Simulation summary

According to r2SCAN with a full core hole, an O atom (neighbours Ga at 1.83 Å (which has 4 O), Zn at 1.89 Å (4 O), In at 2.08 Å (5 O)) in amorphous In-Ga-Zn-O (In:Ga:Zn = 1:2:1) (defect-free, quenched sample 6, 1 eV broadening, energy scale calibrated to ZnO's measured peak) (remark: not checked against measurements; a learned potential made the glass) has an O K-edge absorption cross section at the 1st of 2 peaks of 0.80 Mb and an O K-edge absorption cross section at the 2nd of 2 peaks of 1.03 Mb.
At the rev-vdW-DF2 on r2SCAN+rVV10 geometries level, one Si atom on free-standing single-layer 1H-MoS2 with an opposite-face S divacancy of minimal separation (remark: barely checked against measurements) shows a BE at the most stable site (vs. gas-phase atom, positive if bound) of 4.14 eV.
According to a mean-field microkinetic model on optB88-vdW//rev-vdW-DF2 (worse than guessing on published processes), thermal ALD of Ir on Ir(111) using IrH(PF3)4 and H2O (doses: 10 Pa for 2 s then 100 Pa for 10 s, with 5 s purges) (remark: this model missed its lab check; no growth of Ir; that may be false, as this functional puts deposition too far uphill; not yet steady) has a net growth per cycle (GPC) of Ir at 200 °C of 0.085 atoms/nm².
According to harmonic transition-state theory on r2SCAN+rVV10//rev-vdW-DF2, the loss of one H atom from adsorbed CH3CH(CH3)OH to the Ru(0001) surface, leaving CH3CH(CH3)O* and H*, at a CH3 precoverage of 5.9 per nm² (1.02 nm² cell) (remark: the same calculation in rev-vdW-DF2 missed its lab check on clean surfaces' barriers; may be too fast, as any rise to the separated fragments isn't counted) has a log10(k_f/s⁻¹) at 200 °C of 8.5, a log10(k_f/s⁻¹) at 300 °C of 9.2 and a log10(k_f/s⁻¹) at 400 °C of 9.7.
According to r2SCAN-D4/SMD//B3LYP-D4, the aqueous cleavage of the Si-N bond of SiCl(OH)2-NHSiH3 (a cluster model of nitride with leftover Cl) by OH⁻ with N(CH3)4⁺ (3 further explicit waters, etchant at 1 mol/L, its parts already together, an alternative to the lowest path found, associative path) (remark: this method missed its lab check; ωB97M-V's Si-N barriers are far below those from measured etch rates) has a largest free energy barrier at 25 °C measured from the reactants or any preceding minimum of 65.1 kJ/mol.
At the LAK on r2SCAN geometries level, an O atom (bonded to 2 In and 1 Ga at 1.91 to 2.11 Å) in amorphous In-Ga-Zn-O (In:Ga:Zn = 3:2:1) (defect-free, quenched sample 3) (remark: such values missed their lab check; a learned potential made the glass) shows a NQCC C_Q for ¹⁷O of 3.10 MHz.
At the r2SCAN+rVV10//rev-vdW-DF2 level, the CH2OH adsorbate on Rh(211) with an existing adlayer of 1.7 C5H4Me per nm² (1.78 nm² cell) (remark: the same calculation in rev-vdW-DF2 missed its lab check on clean surfaces; the layer has a lower arrangement that the search missed; the slab's lower magnetic state isn't used) shows a ΔE_form with CH4, H2O and H2 gases as the energy reference of 0.60 eV.
At the harmonic transition-state theory on optB88-vdW//rev-vdW-DF2 level, SiH2F* → SiH2* + F* on the Ni/Si-terminated NiSi(010) surface (lattice parameters b < a < c) (remark: the same calculation in rev-vdW-DF2 missed its lab check on barriers) shows a lg(k_rev/s⁻¹) at 300 °C, site-normalised, unit coverages of 4.9.
According to r²SCAN, interstitial H near the interface of orthorhombic HfO2(100) on amorphous SiO2 (3.5 Å into the orthorhombic HfO2 from interface 1, bonded to 1 O at charge +1, bonded to 3 Hf at charge -1) (remark: one site in one model; a metastable level in HSE06; the H stays a proton, with its electrons on the stack's own atoms; the same calculation in HSE06 missed its lab check) has a (+1/0) charge transition level above the VBM of orthorhombic HfO2 of 4.58 eV and a (0/-1) charge transition level above the VBM of orthorhombic HfO2 of 1.68 eV.
According to r2SCAN+rVV10, a single Sb adatom on Mo(110)-(2×1)-O with 0.5 ML of O in threefold hollow sites (including any reaction with the surface) (remark: this method missed its lab check; it reacts with the surface, and a lower structure may well be missing) has a binding energy relative to the free atom (positive = bound) of 3.31 eV.
According to HSE06, chlorine interstitial close to the amorphous Al2O3/amorphous InGa3Zn2O8 interface (1.3 Å into the amorphous InGa3Zn2O8 from interface 2, bonded to 1 Ga + 1 In + 1 Zn at charge +1, bonded to 1 Ga + 1 Zn at charge -1) (remark: one site in one model; the defect moves or rebonds away from this site) has a total spin moment in charge state +1 of 0.00 Bohr magnetons, a shortest bond distance from the Cl atom, to a neighbouring In, charge state +1 of 2.485 Å and an intrinsic atomic orbital charge, Cl atom, q = +1 of -0.27 e.
At the CCSD(T) with measured sublimation enthalpies and rev-vdW-DF2's formation energy of the solid level, the reaction Ti(N(CH3)2)3Cp(g) + 2 SiH4(g) → TiSi2(s) + C2H4(g) + 3 HCN(g) + 6 CH4(g) shows a reaction enthalpy ΔH at T = 298 K of -0.68 eV.
According to HSE06 + transition-state theory with r2SCAN prefactors, O_i defect in amorphous In-Zn oxide, cation ratio In:Zn = 1:5 (mean over sites) (remark: a learned potential made the glass; not checked against measurements; it may sooner change its charge at most sites; a lower hop is often missed) has a log10 of the lowest-barrier jump rate of the surplus oxide ion, s⁻¹, charge state -2, T = 100 °C of -2.6, a log10 of the lowest-barrier jump rate of the surplus oxide ion, s⁻¹, charge state -2, T = 250 °C of 1.9 and a log10 of the lowest-barrier jump rate of the surplus oxide ion, s⁻¹, charge state -2, T = 400 °C of 4.4.
At the r²SCAN level, a Zn atom (bonded to 4 O; 2.88 Å from the defect) at an O vacancy (charge +2; the missing O was bonded to 2 Ga and 1 Zn; nearest metals Ga at 2.0 Å, Ga at 2.4 Å, Zn at 2.9 Å, Ga at 3.0 Å and Zn at 3.7 Å) in amorphous Ga-Zn-O with Ga:Zn = 2:1 (remark: such values missed their lab check; a learned potential made the glass; includes a lasting rearrangement of the glass) shows a nuclear quadrupole coupling constant C_Q of ⁶⁷Zn of -16.6 MHz and a η_Q of 0.64.
According to HSE06, the P–vacancy pair (E center) (v_Ge–P_Ge) in Ge (net spin 1 μB at charge 0 and 0 μB at charge -1) (remark: the spin is unsure; depends on the cell's size) has a charge-state transition level (−/0) referenced to the VBM of 0.16 eV and a charge-state transition level (−/0) under the CBM of 0.63 eV.
According to transition-state theory on r2SCAN+rVV10, the reaction Al-O + CH3OH → Al-OCH3 + H-O of one molecule with one Al-O bond in LaAlO3 (amorphous) (at one 1.72 Å bond picked for a low transition state, with the attacked Al bonded to 4 O, and the leaving O to 1 Al and 2 La at angles of 103° and 143° to the bond) (remark: not checked against measurements; a learned potential made the glass; other bonds change too; includes the molecule's move from another atom, where it may react more easily; rough, as the saddle's unstable mode wasn't resolved; the attacked bond doesn't fully break; a higher saddle may lie on the way; no tunnelling or back reaction) has a pre-exponential factor including the ZPE term at 25 °C (log10 of the value in s⁻¹) of 13.7, a pre-exponential factor including the ZPE term at 400 °C (log10 of the value in s⁻¹) of 13.4 and a pre-exponential factor including the ZPE term at 900 °C (log10 of the value in s⁻¹) of 13.3.
At the GGA-PBEsol level, the C interstitial (C_i) in zinc blende BN (charge -1, 1 unpaired electron) (remark: from a small supercell, whose images affect the defect strongly) shows an on-site spring constant k_min of carbon in the most compliant direction of 12.9 eV/Å², an intermediate principal on-site spring constant k_mid of carbon of 60.5 eV/Å² and a largest eigenvalue of the on-site force-constant matrix of C of 77.1 eV/Å².
At the CCSD(T)//ωB97X-D3(BJ) level, the gas-phase addition MoOCl4 + HBr → Mo(OH)BrCl4 (remark: not checked against measurements) shows a ΔH of reaction at 298 K of 88.8 kJ/mol.
At the transition-state theory on r2SCAN+rVV10 level, an individual F atom on the (111) surface of Au (remark: this method missed its lab check on barriers; only a scale, as the barrier is under 3 kT) shows an adatom hop rate per path along the easy diffusion direction at 250 °C of 3.4e+11 s⁻¹ and an adatom hop rate per path along the easy diffusion direction at 400 °C of 5.7e+11 s⁻¹.
At the harmonic transition-state theory on r2SCAN+rVV10//rev-vdW-DF2 level, the step in which adsorbed PtF6 and adsorbed Zn react to give adsorbed PtF5 and adsorbed ZnF on Pt(111) (remark: the same calculation in rev-vdW-DF2 missed its lab check on barriers; a lower minimum than the products' lies just after the saddle; no saddle was found on the path) shows a lg(k_rev/s⁻¹) at 300 °C, site-normalised, unit coverages of -1.8.
According to HSE06, the Sc-N pair (Sc_Hf–N_O) in monoclinic HfO2 (space group P2_1/c, monoclinic) (charge -1, spin 1/2, on the O site with 4 Hf at a mean 2.20 Å, about C1 symmetry, nucleus: O with 4 Hf at 2.12 to 2.29 Å, 2.61 Å from the atom with the most spin) (remark: this charge is never the stable one; the sign means little, as η is near 1) has a C_Q(¹⁷O) of -0.70 MHz and a quadrupolar asymmetry parameter η_Q of 0.93.
At the r²SCAN level, Zn/Ti co-substituted wurtzite AlN with cation-site fractions of 16.7% Zn and 16.7% Ti ((0001) film at +3% biaxial strain, one quasi-random Al32Zn8Ti8N48 cell, uniform polarization reversal through the layered hexagonal structure) (remark: the same calculation in r2SCAN+rVV10 missed its lab check; real films switch at far lower fields) shows a homogeneous-switching coercive field from the path's steepest slope, forward of 16.5 MV/cm and a homogeneous-switching coercive field from the path's steepest slope, backward of 15.9 MV/cm.
At the HSE06-D3(BJ)//r2SCAN+rVV10 level, the etch step *GaCl2 + *N + HF(g) + HF(g) → *GaCl2-F + *N-H + HF(g), where F is shared with Ga and Ga (HF splitting its H-F bond over GaCl2 and N, with a second HF as the proton's relay) on GaN(0001) with Cl at three quarters of a monolayer relative to the top Ga layer (1.05 nm² cell) (remark: not checked against measurements; other bonds change too; the polar slab has an unscreened field; the product isn't quite the equation's) shows a reaction energy from the separated reactants to the separated products of 0.76 eV and a reaction energy from the separated reactants to the adsorbed products, before desorption of 0.73 eV.
At the harmonic transition-state theory on rev-vdW-DF2 level, the reaction Co(Me-amd)* + O* → Co* + CH3NC(CH3)(O)NCH3* on Co(0001) (Me-amd: N,N'-dimethylacetamidinate) (remark: this method missed its lab check on barriers) shows a log10 of the forward rate constant in site⁻¹ s⁻¹ at 200 °C and unit coverages of -5.3, a log10 of the forward rate constant in site⁻¹ s⁻¹ at 300 °C and unit coverages of -2.2, a log10 of the forward rate constant in site⁻¹ s⁻¹ at 400 °C and unit coverages of 0.0 and a lg(k_rev/s⁻¹) at 300 °C, site-normalised, unit coverages of 9.9.
According to r2SCAN + one-dimensional multiphonon theory with HSE06 coupling, the O-N pair (O_i–N_Si) in Si (net spin 0 μB at charge +1 and 1 μB at charge 0) (remark: the carrier changes its orbital on the way; such values missed their lab check badly, and real capture can be far faster) has a hole capture cross section by direct multiphonon emission at 300 K for the defect in charge state 0 of 4.6e-17 cm².
At the r²SCAN level, an O atom (bonded to 2 Ga and 1 Zn; to 1 In, 2 Ga and 1 Zn without the defect; 3.30 Å from the defect) at interstitial H (charge -1; as a hydroxyl; nearest metals Zn at 2.3 Å, Zn at 2.4 Å, In at 2.4 Å, Zn at 2.5 Å and Ga at 3.3 Å) in amorphous In-Ga-Zn-O (In:Ga:Zn = 2:1:2) (remark: not checked against measurements; a learned potential made the glass; it may ionize in a larger cell; metals trap two of the electrons, and in HSE06 such forms are almost never as stable as charge +1; without the cell's charged background, about 0.2 eV higher per unit of positive charge; with the core hole its sign may differ) shows an initial-state O 1s core-level binding energy shift relative to the O average in the defect-free film of 0.20 eV and an initial-state ΔBE(O 1s) vs. the same atom without the defect of -0.63 eV.
At the transition-state theory on RPBE//r2SCAN+rVV10 level, the reaction GeH4(g) + Cl* → GeH3* + HCl(g) (exchange with a surface group; the two bonds swap partners) at a surface Sn atom next to Ge on Cl-covered Ge(001)-2×1 (2.56 nm² cell) (remark: not checked against measurements) shows a log₁₀ of the rate of crossing the barrier from the gas, per free site, in s⁻¹, at p = 1 Torr and T = 300 °C of -15.3, a log₁₀ of the rate of crossing the barrier from the gas, per free site, in s⁻¹, at p = 1 Torr and T = 400 °C of -12.5 and a log₁₀ of the rate of crossing the barrier from the gas, per free site, in s⁻¹, at p = 1 Torr and T = 500 °C of -10.4.
At the DD-RSH-CAM level, substitutional Na on the Zn site (Na_Zn) in inverse spinel Zn2SnO4 (space group P4_122, tetragonal) (on the 4a site with 6 O neighbours at a mean 2.12 Å) (remark: the carriers may be the host's own; a charge may not be stable; the host's gap may be too wide; this method missed its lab check) shows a charge-state transition level (0/+) referenced to the VBM of 1.56 eV and a charge-state transition level (0/+) under the CBM of 3.22 eV.
At the LAK on r2SCAN geometries level, an O atom (bonded to 3 Ga; 2.99 Å from the defect) at an O vacancy with one H 4.3 Å away (charge +1; as H on metal; the missing O was bonded to 1 In and 2 Ga; the metals nearest to the vacant site are Ga at 1.9 Å, In at 2.0 Å, Ga at 2.3 Å, In at 2.9 Å and Ga at 3.5 Å) in amorphous In-Ga-O with In:Ga = 1:2 (remark: such values missed their lab check; a learned potential made the glass) shows a NQCC C_Q for ¹⁷O of 4.94 MHz.
At the r2SCAN+rVV10 level, a zero-bias MIM junction of FE Hf0.5Zr0.5O2(001) (Pca2_1) with Mo(110) on both sides (8 cation planes thick, ordered alloy, bcc Mo strained to fit the film, abrupt single-domain model, polarization counted from cubic fluorite, with 1/2 O removed for each outermost cation at its top interface, polarized away from the top interface) (remark: not checked against measurements) shows an E_z in the film (+z along the out-of-plane polarization) of 0.6 MV/cm.
According to r2SCAN on HSE06 geometries, the vacancy-Hf pair (v_Al–Hf_Al) in corundum (Al2O3) (charge -1, spin 1/2, about C1 symmetry, nucleus: O with 4 Al at 1.86 to 2.02 Å, 2.5 Å from the atom with the most spin) (remark: the sign means little, as η is near 1) has a C_Q(¹⁷O) of 0.86 MHz.
According to r²SCAN, a single silicon vacancy near the boundary between SiO2 and (110) Si0.75Ge0.25 epitaxially strained to Si (2.9 Å into the Si0.75Ge0.25 from interface 1) (remark: one site in one model; one charge is only metastable; includes a wider rearrangement of the stack; its rebonding leaves an atom further out short of a bond; the same calculation in HSE06 missed its lab check) has a thermodynamic charge transition level ε(+1/0) referenced to the Si0.75Ge0.25 valence band maximum of -0.35 eV.